DFT results

breaking of the Si-O bond in a cluster model of SiO2, Si(OH)2F-OSiH3, on reaction with NH3 in the aqueous phase, microsolvated by 3 extra waters, 1 mol/L etchant, associative route by LC-ωPBE-D3(BJ)/SMD//B3LYP-D4 (remark: this method missed its lab check; the change with temperature is unreliable) => base-10 logarithm of the per-bond Eyring rate in s⁻¹ at 80 °C and an etchant concentration of 1 mol L⁻¹ -2.3
aqueous oxidation of the Si-Si bond of SiH3-SiH3 (a cluster model of silicon) by H2SO5, concerted oxidation pathway, 3 extra explicit waters, 1 mol L⁻¹ pre-associated etchant by r2SCAN-D4/SMD//B3LYP-D4 (remark: this method missed its lab check; the change with temperature is unreliable) => log₁₀(k_TST/s⁻¹) per bond (80 °C, [preassociated etchant] = 1 M) -0.6, log₁₀(k_TST/s⁻¹) per bond (130 °C, [preassociated etchant] = 1 M) 0.1
the aqueous cleavage of the Ge-H bond of GeH(GeH3)2-H (a cluster model of germanium) by F⁻, 3 further explicit waters, etchant at 1 mol/L, direct path with no adduct by DLPNO-CCSD(T)/CBS//B3LYP-D4 plus ωB97M-V/SMD solvation (remark: this method missed its lab check; the change with temperature is unreliable; ωB97M-V's barriers for Ge and SiGe are far above those from measured etch rates) => base-10 logarithm of the per-bond Eyring rate in s⁻¹ at 80 °C and an etchant concentration of 1 mol L⁻¹ -17.2
the aqueous oxidation of the Ge-H bond of Ge(GeH3)3-H (a cluster model of germanium) by peracetic acid, 3 further explicit waters, etchant at 1 mol/L, one-step oxidation by ωB97M-V/C-PCM//B3LYP-D4 (remark: this method missed its lab check; the change with temperature is unreliable; B3LYP-D4 and ωB97M-V disagree, so the saddle may be misplaced; probably too high, as this functional overestimates saddles with a long O-O bond; ωB97M-V's barriers for Ge and SiGe are far above those from measured etch rates) => base-10 logarithm of the per-bond Eyring rate in s⁻¹ at 80 °C and an etchant concentration of 1 mol L⁻¹ -8.8
reaction in water of the HF2⁻ anion with the silicon nitride model compound Si(OH)3-NHSiF3 to break the Si–N bond, microsolvated by 3 extra waters, 1 mol/L etchant, associative route by LC-ωPBE-D3(BJ)/SMD//B3LYP-D4 (remark: this method missed its lab check; the change with temperature is unreliable; a lower path may exist; ωB97M-V's Si-N barriers are far below those from measured etch rates) => base-10 logarithm of the per-bond Eyring rate in s⁻¹ at 80 °C and an etchant concentration of 1 mol L⁻¹ -0.2
Si–N bond cleavage in Si(NH2)2F-NHSiH3 (silicon nitride cluster model) via acid hydrolysis with aqueous H3O⁺, no further explicit waters, etchant at 1 mol/L, associative path by PBE0-D3(BJ)/SMD//B3LYP-D4 (remark: this method missed its lab check; the change with temperature is unreliable; probably overstates the barrier, as another protonated group would leave first; a lower path may exist; with so few waters the separated reactants lie too high, so the etchant seems too reactive; ωB97M-V's Si-N barriers are far below those from measured etch rates) => base-10 logarithm of the per-bond Eyring rate in s⁻¹ at 80 °C and an etchant concentration of 1 mol L⁻¹ -5.3, base-10 logarithm of the per-bond Eyring rate in s⁻¹ at 160 °C and an etchant concentration of 1 mol L⁻¹ -1.9
aqueous Si–O cleavage reaction between NH2OH (reacting at its O site) and Si(OH)F2-OSiH3 (a molecular model of SiO2), microsolvated by 3 extra waters, 1 mol/L etchant, associative route by PBE0-D3(BJ)/SMD//B3LYP-D4 (remark: this method missed its lab check; the change with temperature is unreliable) => base-10 logarithm of the per-bond Eyring rate in s⁻¹ at 80 °C and an etchant concentration of 1 mol L⁻¹ 2.1
the aqueous cleavage of the Si-N bond of Si(OH)-NH at a corner of the cage Si4(NH)6, whose other corners bear H (a cluster model of silicon nitride) by H3PO4, 3 further explicit waters, etchant at 1 mol/L, associative path by r2SCAN-D4/SMD//B3LYP-D4 (remark: this method missed its lab check; the change with temperature is unreliable; ωB97M-V's Si-N barriers are far below those from measured etch rates) => base-10 logarithm of the per-bond Eyring rate in s⁻¹ at 80 °C and an etchant concentration of 1 mol L⁻¹ 10.3, base-10 logarithm of the per-bond Eyring rate in s⁻¹ at 160 °C and an etchant concentration of 1 mol L⁻¹ 10.6
the aqueous cleavage of the Si-N bond of Si(NH2)(OH)2-NH2 (a cluster model of silicon nitride) by HF, 3 further explicit waters, etchant at 1 mol/L, associative path by r2SCAN-D4/SMD//B3LYP-D4 (remark: this method missed its lab check; the change with temperature is unreliable; ωB97M-V's Si-N barriers are far below those from measured etch rates) => base-10 logarithm of the per-bond Eyring rate in s⁻¹ at 80 °C and an etchant concentration of 1 mol L⁻¹ 8.9
breaking of the Si-O bond in a cluster model of SiO2, Si(OH)3-OSiH3, on reaction with F⁻ in the aqueous phase, 1 further explicit water, etchant at 1 mol/L, associative path by r2SCAN-D4/SMD//B3LYP-D4 (remark: this method missed its lab check; the change with temperature is unreliable; with so few waters the separated reactants lie too high, so the etchant seems too reactive) => base-10 logarithm of the per-bond Eyring rate in s⁻¹ at 80 °C and an etchant concentration of 1 mol L⁻¹ 7.2
Ge wet-etch step modeled by Ge-Ge cleavage of the Ge(GeH3)2(OH)-GeH3 cluster with F⁻(aq), microsolvated by 3 additional H2O, c(etchant) = 1 mol/L, direct path without an adduct by LC-ωPBE-D3(BJ)/SMD//B3LYP-D4 (remark: this method missed its lab check; the change with temperature is unreliable; ωB97M-V's barriers for Ge and SiGe are far above those from measured etch rates) => base-10 logarithm of the per-bond Eyring rate in s⁻¹ at 80 °C and an etchant concentration of 1 mol L⁻¹ -9.8
reaction in water of the HF2⁻ anion with the silicon nitride model compound Si(NH2)3-N(SiH3)2 to break the Si–N bond, microsolvated by 3 extra waters, 1 mol/L etchant, associative route by PBE0-D3(BJ)/SMD//B3LYP-D4 (remark: this method missed its lab check; the change with temperature is unreliable; probably overstates the barrier, as another protonated group would leave first; ωB97M-V's Si-N barriers are far below those from measured etch rates) => base-10 logarithm of the per-bond Eyring rate in s⁻¹ at 80 °C and an etchant concentration of 1 mol L⁻¹ 0.5